| Compound | Case | Functional | Remark | Mo 3d5/2 binding energy (referenced to the Fermi level, calibrated to one measured line) [eV] | Mo 3d5/2 CLS relative to the substrate component [eV] |
|---|---|---|---|---|---|
| Mo(110)-(2×1) with 0.5 ML of O in threefold hollow sites | surface Mo atom (bonded to O and 10 Mo, and to 2 C of the adsorbate; 1.0 Å below the adsorbate-free surface's top heavy atom) beside intact adsorbed tricarbonyl(1,3-cyclohexadiene)ruthenium, surface coverage 0.89 nm⁻² | RPBE ΔSCF on r2SCAN+rVV10 geometries | its lab check passed, but had no case like this; a bond of the surface opens | 228.28 | 0.39 |